First-principles data

* one Pb atom on a free-standing 1H-WS2 sheet with an O impurity on one S site of the upper surface: r²SCAN+rVV10 (remark: not checked against measurements; assumes that the spin changes freely) crossing barrier from the upper face to the lower face, with the landed adatom as initial state 8.09 eV, energy barrier for penetration through the sheet from below, measured from the landing site 7.98 eV